Q: What does r2SCAN+rVV10 give for Si₇C₉ (Pmm2, orthorhombic) (pressure: 1 GPa)?
A: The volume is 12.9 Å3/atom.

Task: estimate the PBE result for Sm₄MnCd (F4̄3m, cubic).
Answer: volume 27.9 Å3/atom